Computed values

[r2SCAN+SOC] Zr3Se2 (No. 139), C substitutional on Se, C doping level: 10%: near-Fermi-level density of states (DOS, window half-width ≈ 0.4 eV) = 0.503 states/eV per atom
[vdW-DF-cx] Ni3GeSe4 (I-42m), (100) surface, 8.1 Å film: near-Fermi-level density of states (DOS, window half-width ≈ 0.2 eV) = 0.747 states/eV per atom
[vdW-DF-cx] VNi2Al (Fm-3m): near-Fermi-level density of states (DOS, window half-width ≈ 0.4 eV) = 1.064 states/eV per atom
[HISS] Hf2TaS4TeSe (No. 8): near-Fermi-level density of states (DOS, window half-width ≈ 0.4 eV) = 0.368 states/eV per atom
[r2SCAN+SOC] PdZrGe (No. 62), Sn substitutional on Ge, site fraction 1/8 (remark: doubtful: it includes the strain energy of another functional's geometry): ΔE_sub = 0.9 eV
[r2SCAN+rVV10] CoRu3Sc4 (No. 139) (remark: doubtful: it includes the strain energy of another functional's geometry): E_form = -0.5 eV per atom
[HSEsol] Mg2BaS3 (No. 71), (010) surface plane, 5.2-Å-thick slab: CBM depth below vacuum = 2.2 eV
[r2SCAN+rVV10+SOC] Ag2YSi2 (No. 139): near-Fermi-level density of states (DOS, window half-width ≈ 0.4 eV) = 0.219 states/eV per atom